DFT results

With RPBE, we obtain for diffusion of the interstitial B along the Σ11 (113)[1-10] symmetric tilt grain boundary in fluorite CoSi2 (remark: not checked against measurements; the defect's lowest form includes an antisite, and might come apart; some host atoms leave their sites in the lowest form) a segregation energy from the same defect in bulk CoSi2 (negative if bound) of -0.15 eV.